## MgZrIrCu in F-43m
DFT (r2SCAN) results
nearest neighbours (Mg–Cu): 2.77 Å
nearest neighbours (Mg–Ir): 2.77 Å
nearest neighbours (Zr–Ir): 2.77 Å